DFT results

r2SCAN ΔSCF on r2SCAN+rVV10 geometries gives a surface Al atom (bonded to 3 N, and to N of the adsorbate; 0.1 Å below the adsorbate-free surface's top heavy atom; one of 2 alike) beside intact adsorbed N2H4 on bare, unpassivated (10-10) AlN (adsorbed at an areal density of 1.08/nm²) (remark: its lab check passed, but had no case like this; its calibration, in a metal, may not carry over) a core-level Al 2p3/2 binding energy (from the vacuum level of the adsorbate-free surface, calibrated to one measured line) of 78.01 eV.